Computed values

With rev-vdW-DF2, we obtain for the band of the umbrella of CH3 bonded to C (2 modes per cell) at the reacting site after the step O-HfCl3* + iPrOH → O-HfCl2(OiPr)* + HCl (earlier: HfCl4 binds at O-H and loses Cl as HCl) on SiO2(101) (α-cristobalite, 4.9 single silanols/nm²) (1.6 nm² cell) (remark: not checked against measurements; the product may have lower forms) an absolute IR intensity A per cell (E-field perpendicular to the surface) of 6.2 km/mol.